First-principles data

[r2SCANh] HgZn2Cd2STe4 in C2 (remark: doubtful: it includes the strain energy of another functional's geometry): mixing energy relative to HgZn4STe4 and HgCd4STe4 in the I-4 structure = 3.245 meV per atom